Ba3NF3(010) (space group P2_1/m), slab thickness = 10.0 Å / PET-MAD-S 1.6 (machine-learned potential) / surface energy: 0.6 J/m²
Ni4Au2Si7 (nickel gold silicide), (001)-cut slab, around 8 angstroms thick, outermost nickel swapped out for cobalt / PBEsol / work function: 4.9 eV
Ti5Ge2Bi (space group Fmmm), zinc atom occupying a germanium lattice site (Zn_Ge), site fraction 1/8 / r2SCAN+SOC / density of states within about 0.4 eV of the Fermi level: 1.005 states/eV per atom
InGa4AlP6 (indium gallium aluminum phosphide) (space group C2), boron atom occupying a gallium lattice site (B_Ga) (site 1 of 4), site fraction 1/12 / r2SCAN / lattice constant a: 5.488 Å / lattice constant b: 16.36 Å / lattice constant c: 5.498 Å / mean distance from the doped site to its 4 nearest neighbours: 2.070 Å / change in volume per atom: -2.756 %
MgCd2Hg4Te7 (magnesium cadmium mercury telluride) (space group P1), aluminum atom occupying a cadmium lattice site (Al_Cd) (site 2 of 2), site fraction 1/4 / r2SCAN+SOC (remark: doubtful: it includes the strain energy of another functional's geometry) / substitution energy: 0.7 eV
Sr3Al2Si2 (strontium aluminum silicide) (space group Immm), (010) surface, slab thickness = 7.1 Å / HSE06 (remark: doubtful: it includes the strain energy of another functional's geometry) / surface energy: 0.9 J/m²
Hf3Se2 (hafnium selenide) (space group I4/mmm), free-standing 2D crystal, 1-layer / r2SCAN+rVV10 (remark: doubtful: it includes the strain energy of another functional's geometry) / formation energy: -1.0 eV per atom
Y3Sc2AlN6 (space group C2/m), (010) surface, 9.8 Å film / r2SCAN / calculated band gap: 1.4 eV